formula & space group & case & functional & remark & result & measured \\
\hline
aluminum vanadium oxide Al$_{2}$VO$_{5}$ & Cmcm & (001) surface, 14.3 Å thin film & HSE06 & - & total magnetic moment per atom 0.12 Bohr magnetons per atom & - \\
Co5NiGa6 & Cmmm & - & PBEsol & - & D(E) averaged from about 0.4 eV below to about 0.4 eV above E$_{F}$ 0.575 states/eV per atom; spin polarization near the Fermi level 12.48 %; Voigt–Reuss–Hill shear modulus 54.89 GPa; aggregate Young's modulus Y (VRH) 150.4 GPa; highest spin magnetic moment among all atomic sites 0.379 μB; Poisson's ratio (Voigt–Reuss–Hill average) 0.370 & - \\
YbAgBi & P63mc & As substituting for Bi, 1 in 12 & r2SCAN & doubtful: the average over energy may be far from the value at the Fermi level itself, and can even change the other way & D(E) averaged from about 0.4 eV below to about 0.4 eV above E$_{F}$ 2.784 states/eV per atom & - \\
B8 aluminum phosphide & - & $\mathrm{Ru_{Al}}$ defect, 1-in-18 replacement & HSE06 & - & D(E) averaged from about 0.4 eV below to about 0.4 eV above E$_{F}$ 0.139 states/eV per atom & - \\
IrRhNi$_{2}$ intermetallic & I$\bar{4}$m2 & - & PBEsol & - & Debye temperature from elastic constants 448.6 K & - \\
cubic lanthanum oxide & - & $\mathrm{Cd_{La}}$ defect (site 1 of 2), 1-in-16 replacement & LDA & - & calculated largest energy gap near the Fermi level 2.995 eV; calculated electronic gap between occupied and empty levels 0.000 eV & La2O3 (C-form, Ia-3): optical gap 5.6 eV (film, onset of strong absorption, UV absorption edge) \\
ScV$_{2}$Ga$_{4}$ intermetallic & I4/mmm & (101) surface, 4.0 Å thin film & WC & - & D(E) averaged from about 0.2 eV below to about 0.2 eV above E$_{F}$ 0.984 states/eV per atom & - \\
Co3Pt4Cu & P4/mmm & (110) surface, 7.6 Å film & HISS & doubtful: it includes the strain energy of another functional's geometry & surface formation energy 1.83 J m-2 & - \\
ScGaAlN3 & P63mc & neutral Al vacancy, 36-atom cell & HSE06 & - & calculated largest energy gap near the Fermi level 1.788 eV; calculated electronic gap between occupied and empty levels 0.315 eV; net spin magnetisation per cell 3 μB; highest spin magnetic moment among all atomic sites 0.581 μB & - \\
HgGa2Se2Te2 & C2 & - & PBEsol & - & atomic volume 28.5 Å3/atom & - \\
niobium chromium silicide Nb$_{4}$CrSi$_{3}$ & - & (101)-oriented film, ca. 9 Å thick & HSE06 & - & calculated band gap 0.00 eV & - \\
sodium praseodymium titanium oxide NaPrTiO$_{4}$ & P4/nmm & (100) surface, 3.7 Å thin film & r2SCAN & - & total magnetic moment per atom 0.29 Bohr magnetons per atom & - \\